{"formula": "BiZrHf", "sg": "#62", "xc": "r²SCAN", "electronic density of states near the Fermi level (within about 0.4 eV) [states/eV per atom]": 0.697}